First-principles data

trimolybdenum silicide [Pm$\bar{3}$n, No. 223], Na diffusion via vacancies, occupying the Mo lattice site, associated with a missing Mo atom; r2SCAN (remark: this method missed its lab check); E$_{a}$ for diffusion at constant c$_{v}$ 2.54 eV
tantalum nitride [P$\bar{6}$m2, No. 187], Ga diffusion via vacancies, occupying the N lattice site, associated with a missing N atom; r2SCAN (remark: this method missed its lab check; may not be converged with the cell's size); E$_{a}$ for diffusion at constant c$_{v}$ 3.39 eV
niobium disilicide [P6$_{2}$22, No. 180], Bi diffusion via vacancies, occupying the Si lattice site, associated with a missing Si atom; r2SCAN (remark: this method missed its lab check); E$_{a}$ for diffusion at constant c$_{v}$ 0.38 eV
rhodium silicide [Pnma, No. 62], Mo diffusion via vacancies, Rh-substitutional, in a pair with V_Rh, axes chosen so that c > a > b; PBEsol on r²SCAN geometries (remark: the same calculation in r2SCAN missed its lab check; an upper bound); E$_{a}$ for diffusion at constant c$_{v}$ 2.57 eV
Ta$_{2}$AlC [P6$_{3}$/mmc, No. 194], Mn diffusion via vacancies, occupying the Al lattice site, associated with a missing Al atom; optB86b-vdW on r²SCAN geometries (remark: the same calculation in r2SCAN missed its lab check); E$_{a}$ for diffusion at constant c$_{v}$ 0.94 eV
Ru$_{2}$Al$_{3}$ [I4/mmm, No. 139], Fe diffusion via vacancies, occupying the Al lattice site, associated with a missing Al atom; PBEsol on r²SCAN geometries (remark: the same calculation in r2SCAN missed its lab check; an upper bound); E$_{a}$ for diffusion at constant c$_{v}$ 0.69 eV
MoC [P-6m2], Mn migration by the vacancy mechanism, on Mo's site, paired with a vacancy of Mo; r2SCAN (remark: this method missed its lab check); E$_{a}$ for diffusion at constant c$_{v}$ 2.66 eV
niobium trialuminide [I4/mmm, No. 139], Ge diffusion via vacancies, occupying the Al lattice site, associated with a missing Al atom; optB86b-vdW on r²SCAN geometries (remark: the same calculation in r2SCAN missed its lab check); E$_{a}$ for diffusion at constant c$_{v}$ 0.65 eV
hafnium nitride [Fm$\bar{3}$m, No. 225], Bi diffusion via vacancies, occupying the Hf lattice site, associated with a missing Hf atom; PBEsol on r²SCAN geometries (remark: the same calculation in r2SCAN missed its lab check); E$_{a}$ for diffusion at constant c$_{v}$ 4.51 eV
Ni$_{2}$Al$_{3}$ [P$\bar{3}$m1, No. 164], Os diffusion via vacancies, occupying the Ni lattice site, associated with a missing Ni atom; optB86b-vdW on r²SCAN geometries (remark: the same calculation in r2SCAN missed its lab check); E$_{a}$ for diffusion at constant c$_{v}$ 2.75 eV
ZrC [Fm-3m], Ge migration by the vacancy mechanism, on Zr's site, paired with a vacancy of Zr; RPBE on r²SCAN geometries (remark: the same calculation in r2SCAN missed its lab check; a lower path may be missing); E$_{a}$ for diffusion at constant c$_{v}$ 1.79 eV
nickel monoaluminide [Pm$\bar{3}$m, No. 221], La diffusion via vacancies, occupying the Al lattice site, associated with a missing Al atom; optB86b-vdW on r²SCAN geometries (remark: the same calculation in r2SCAN missed its lab check); E$_{a}$ for diffusion at constant c$_{v}$ 1.07 eV
zirconium disilicide [Cmcm, No. 63], W diffusion via vacancies, on Zr's site, paired with a Zr vacancy, axes c < a < b; PBEsol on r²SCAN geometries (remark: the same calculation in r2SCAN missed its lab check; an upper bound); E$_{a}$ for diffusion at constant c$_{v}$ 4.59 eV
ruthenium monosilicide [Pm$\bar{3}$m, No. 221], Ti diffusion via vacancies, occupying the Si lattice site, associated with a missing Si atom; PBEsol on r²SCAN geometries (remark: the same calculation in r2SCAN missed its lab check); E$_{a}$ for diffusion at constant c$_{v}$ 3.76 eV
OsAl [Pm-3m], Ca migration by the vacancy mechanism, on Al's site, paired with a vacancy of Al; PBEsol on r²SCAN geometries (remark: the same calculation in r2SCAN missed its lab check; an upper bound); E$_{a}$ for diffusion at constant c$_{v}$ 3.67 eV
RuTi [Pm$\bar{3}$m, No. 221], Be diffusion via vacancies, occupying the Ru lattice site, associated with a missing Ru atom; RPBE on r²SCAN geometries (remark: the same calculation in r2SCAN missed its lab check; a structure wasn't relaxed in its final electronic state; an upper bound); E$_{a}$ for diffusion at constant c$_{v}$ 3.72 eV